{"formula": "K2MoS4", "sg": "Pnma", "case": "(210) surface", "xc": "r2SCAN+rVV10", "surface energy [J/m2]": 0.3}
{"formula": "xifengite (Fe5Si3)", "case": "(0001) face", "xc": "r²SCAN", "surface energy [J/m2]": 1.8}
{"formula": "ScSbTe3 (01-18)", "sg": "R3m, #160", "xc": "r²SCAN", "surface energy [J/m2]": 0.3}
{"formula": "Ga2Fe6B (211)", "sg": "Fm-3m, #225", "xc": "r²SCAN", "surface energy [J/m2]": 1.9}
{"formula": "MoLaO4 (110)", "sg": "C2/c, #15", "xc": "r²SCAN", "surface energy [J/m2]": 0.9}
{"formula": "ordered Ta0.5Nb1.5Ni (100)", "sg": "Fmm2, #42", "case": "spin polarisation off", "xc": "r²SCAN", "surface energy [J/m2]": 2.7}
{"formula": "P4O3S6 (10-1)", "sg": "P2_1/m, #11", "xc": "r2SCAN+D4", "surface energy [J/m2]": 0.1}
{"formula": "InTi3C2 (10-10)", "sg": "P6_3/mmc, #194", "xc": "r²SCAN", "surface energy [J/m2]": 2.0}